BaMg2As2O8 (R-3, #148)
functional: PET-OMat-S+D3(BJ) (machine-learned potential)
remark: without LO-TO splitting
highest phonon wavenumber at q = 0 (without LO–TO splitting): 876 cm-1

Sr2PbSiCl2 (C2/c, #15)
functional: HISS
V/N: 31.5 Å3/atom

NaAlSbH (P63mc), on the lattice of NaAlAsH
functional: GW (G0W0@HSE06)
calculated band-gap energy: 2.08 eV

AlSeCl (P3m1, #156)
functional: HSE06+BSE
589 nm refractive index with excitonic contributions included: 2.225